Computed values

Ta guest atoms at the symmetric (11$\bar{2}$4)[1$\bar{1}$00] tilt boundary of hcp Ru, substituting for Ru, 1.55 solute atoms per nm² by r2SCAN meta-GGA => shortest Ta-Ru distance 2.75 Å, Bader charge of the Ta solute 1.38 e, expansion normal to the boundary, relative to the clean one 0.05 Å
Ta substituting for Al at the Σ3 (112)[1$\bar{1}$0] symmetric tilt grain boundary in CsCl-type RuAl, 4.59 solute atoms per nm² by r2SCAN meta-GGA => shortest Ta-Ru distance 2.58 Å, shortest Ta-Al distance 3.02 Å, Bader charge of the Ta solute 1.36 e, expansion normal to the boundary, relative to the clean one 0.14 Å